Task: estimate the PBE0-D3(BJ)//ωB97X-D3(BJ) result for the abstraction reaction IrCl(CO)3 + H → Ir(CO)3 + HCl in the gas phase (remark: the same calculation in ωB97M-V missed its lab check on activation energies; strong spin-orbit coupling is left out).
Answer: ΔH‡ (298 K, doublet path, vs. separated reactants) -38.3 kJ/mol